Calculations on [Pt(NH3)2(OH)(H2O)]⁺(aq) (square-planar geometry, singlet state) with ωB97M-V/SMD//B3LYP-D4 with no outer waters yield a lowest Wiberg bond order from Pt to ammonia of 0.40, a highest Wiberg bond order from Pt to ammonia of 0.51, a Pt-OH bond order (Wiberg) of 0.47 and a Pt–O(water) Wiberg bond order of 0.29.